At the r²SCAN+D3(BJ) level, Xe (Fm-3m, No. 225) (started as R-3m) shows a ΔE vs. FCC of 0.00 meV atom⁻¹.